{"formula": "ScZr", "sg": "#12", "xc": "r²SCAN", "plasma energy [eV]": 3.01, "RMS Fermi velocity [×10⁵ m/s]": 2.59, "product of electrical resistivity ρ and carrier mean free path λ [×10⁻¹⁶ Ω m²]": 15.8, "ωp,min [eV]": 2.63, "plasma frequency along the direction where it is highest [eV]": 3.33, "product of bulk resistivity and mean free path (ρ0λ) along the optimal axis [×10⁻¹⁶ Ω m²]": 13.4}
{"formula": "LiPdH", "sg": "#123", "xc": "r²SCAN", "plasma energy [eV]": 5.86, "RMS Fermi velocity [×10⁵ m/s]": 9.75, "product of electrical resistivity ρ and carrier mean free path λ [×10⁻¹⁶ Ω m²]": 14.8, "ωp,min [eV]": 5.45, "plasma frequency along the direction where it is highest [eV]": 6.06, "product of bulk resistivity and mean free path (ρ0λ) along the optimal axis [×10⁻¹⁶ Ω m²]": 14.6}